Ca2HfS4 in Cmmm, (110) facet, outermost layer half a plane of Ca, subsurface S, from the bulk band edges by HSE06 => electron affinity (EA) 1.17 eV